First-principles data

crystal & space group & functional & remark & ΔE_mix vs. P4/mmm BaSrZr2O6 and P4/mmm BaCaZr2O6 [meV/atom] \\
\hline
Ba2SrCaZr4O12 & I4/mmm, no. 139 & r²SCAN & doubtful: the cell and its end members may not have kept one structure & 0.414 \\